First-principles data

1. the gas-phase dissociative ionization e⁻ + AlCl(NMe3) → Al(NMe3) + Cl⁺ + 2 e⁻: PBE0-D3(BJ)//ωB97X-D3(BJ) (remark: not checked against measurements) thermochemical threshold energy at 0 K 18.02 eV
2. gas-phase dissociative ionization e⁻ + Ta(NEtMe)2 → Ta(NEtMe) + NEtMe⁺ (rearranged) + 2 e⁻: PBE0-D3(BJ)//ωB97X-D3(BJ) (remark: not checked against measurements) thermochemical threshold energy at 0 K 9.17 eV
3. gas-phase dissociative electron attachment e⁻ + V(NEtMe)2 → V(NEtMe) + NEtMe⁻: r²SCAN-D4//ωB97X-D3(BJ) (remark: not checked against measurements) thermochemical threshold energy at 0 K 2.51 eV
4. the gas-phase dissociative electron attachment e⁻ + Ru(acac)(CO) → Ru(CO) + acac⁻, acac: acetylacetonato: B2GP-PLYP-D3(BJ)//ωB97X-D3(BJ) (remark: not checked against measurements) thermochemical threshold energy at 0 K 1.09 eV